Calculated properties

formula  system  method  remark  isotropic ²⁹Si hyperfine coupling a [MHz]  axial ²⁹Si hyperfine coupling b (A∥ = a + 2b) [MHz]
silicon-I  H at an interstitial site paired with substitutional Au, charge 0, spin 1, about Cs symmetry, nucleus: Si with 4 Si at 2.35 to 2.36 Å, 3.77 Å from the atom with the most spin, mean of 2 alike  r²SCAN on HSE06 geometries  the ground state is unsure; the isotropic part lacks core polarization  -11.3  -2.24